Calculated properties

alpha-quartz SiO2 [P3_221], oxygen-germanium pair (O_i–Ge_Si), charge -1, C1 symmetry / PBEsol at r²SCAN's lattice / O–Si bond length at the defect 1.802 Å